DFT results

Y2FeCoGe4 (space group No. 1) by r²SCAN+rVV10 => density of states within about 0.4 eV of the Fermi level 0.513 states/eV per atom
Y3ZnGa2 (space group No. 139), ε_biax = +1.5% in the (001) plane by DFT-r2SCAN => density of states within about 0.4 eV of the Fermi level 0.529 states/eV per atom, energy relative to the unstrained cell 2.748 meV/atom, mean in-plane stress, positive in tension 1.453 GPa